DFT results

| compound | space group | functional | bulk modulus [GPa] |
|---|---|---|---|
| Cu2WBr6 | R-3 | r2SCAN+rVV10 | 24 |